Task: estimate the r²SCAN result for tetragonal BiTiZr (space group No. 139).
Answer: states at the Fermi level 0.47 per eV per atom

Q: What does r²SCAN give for TaNbPd4 (space group Pmmm)?
A: The states at the Fermi level is 0.58 per eV per atom.

Q: What does r²SCAN give for orthorhombic CuLaMg₂ (space group No. 63)?
A: The states at the Fermi level is 0.53 per eV per atom.

Task: estimate the r2SCAN+rVV10 result for Ta2TeSe3 (space group P-6m2).
Answer: states at the Fermi level 0.46 per eV per atom

Q: What does r²SCAN give for cubic Ga₃RhSc (space group No. 221)?
A: The states at the Fermi level is 0.40 per eV per atom.

Task: estimate the r²SCAN result for monoclinic Ga₂PdSr₂ (space group No. 12).
Answer: states at the Fermi level 0.60 per eV per atom

Q: What does r²SCAN give for hexagonal Ga₃Hf₅S (space group No. 193)?
A: The states at the Fermi level is 0.53 per eV per atom.

Q: What does r²SCAN give for rhombohedral BaGaRh₂ (space group No. 166)?
A: The states at the Fermi level is 0.78 per eV per atom.

Task: estimate the r²SCAN result for hexagonal Mg₃Ru₂Sn₃Zn (space group No. 189).
Answer: states at the Fermi level 0.29 per eV per atom

Task: estimate the r²SCAN result for rhombohedral Fe₃Sc₂Si (space group No. 166).
Answer: states at the Fermi level 0.55 per eV per atom

Task: estimate the r²SCAN result for tetragonal IrNi₂Ti (space group No. 123).
Answer: states at the Fermi level 0.52 per eV per atom

Q: What does r²SCAN give for tetragonal LiPt₆V (space group No. 123)?
A: The states at the Fermi level is 0.84 per eV per atom.

Task: estimate the r²SCAN result for orthorhombic Au₂CuZr (space group No. 59).
Answer: states at the Fermi level 0.45 per eV per atom

Task: estimate the r²SCAN result for hexagonal CSn₂V₆ (space group No. 189).
Answer: states at the Fermi level 0.44 per eV per atom

Task: estimate the r²SCAN result for rhombohedral B₂Ir₅La₂ (space group No. 166).
Answer: states at the Fermi level 0.29 per eV per atom

Q: What does r2SCAN+rVV10 give for orthorhombic FrKSb₃ (space group No. 69)?
A: The states at the Fermi level is 0.032 per eV per atom.

Q: What does r²SCAN give for tetragonal CaGaSn₂ (space group No. 123)?
A: The states at the Fermi level is 0.41 per eV per atom.

Task: estimate the r²SCAN result for MnFe4Al3 (space group P4/mmm).
Answer: states at the Fermi level 0.46 per eV per atom

Task: estimate the r2SCAN+rVV10 result for Rb2K3BaBr6 (space group C2/m).
Answer: states at the Fermi level 0.27 per eV per atom

Q: What does r²SCAN give for Ta4Nb3Fe (space group P4/mmm)?
A: The states at the Fermi level is 1.05 per eV per atom.

Task: estimate the r²SCAN result for rhombohedral Ba₂CuGa₆Ir (space group No. 166).
Answer: states at the Fermi level 0.42 per eV per atom

Q: What does r²SCAN give for monoclinic AgAl₃Sr₃ (space group No. 12)?
A: The states at the Fermi level is 0.70 per eV per atom.

Q: What does r²SCAN give for orthorhombic Mg₆SrY (space group No. 38)?
A: The states at the Fermi level is 0.72 per eV per atom.

Q: What does r²SCAN give for hexagonal Ba₃In (space group No. 194)?
A: The states at the Fermi level is 0.43 per eV per atom.

Task: estimate the r²SCAN result for tetragonal Al₄EuNiSi₂ (space group No. 123).
Answer: states at the Fermi level 0.25 per eV per atom

Q: What does r²SCAN give for monoclinic CNS₂Sc₄ (space group No. 10)?
A: The states at the Fermi level is 0.24 per eV per atom.

Task: estimate the r2SCAN+rVV10 result for 1T-NbTe₂ (space group No. 164).
Answer: states at the Fermi level 0.57 per eV per atom

Task: estimate the r²SCAN result for orthorhombic CaFe₄Sn₆ (space group No. 42).
Answer: states at the Fermi level 0.51 per eV per atom

Q: What does r²SCAN give for La8IrPt2 (space group C2/m)?
A: The states at the Fermi level is 0.91 per eV per atom.

Task: estimate the r²SCAN result for monoclinic LaMg₁₁Ni (space group No. 12).
Answer: states at the Fermi level 0.51 per eV per atom

Q: What does r²SCAN give for monoclinic Cu₂Pd₅Ti₅ (space group No. 12)?
A: The states at the Fermi level is 0.58 per eV per atom.

Q: What does r²SCAN give for tetragonal Ru₅Ti₄Zn (space group No. 123)?
A: The states at the Fermi level is 0.42 per eV per atom.